DFT results

r2SCAN gives the (110) face of SrZnTeO5 [No. 15] (outermost layer SrO, subsurface Zn, from the bulk band edges) an electron affinity of 3.42 eV.